Calculated properties

Calculations on sodium tetrachloroindate (NaInCl$_4$) (I$\bar{4}$) with WC yield a m$_e$* of 0.99 m₀. With HLE17, we obtain for AgGeNS (C2/c) a m$_e$* of 0.31 m₀.